MnFe2Ni (P4/mmm) by vdW-DF-cx (remark: doubtful) => calculated band gap Eg 0.00 eV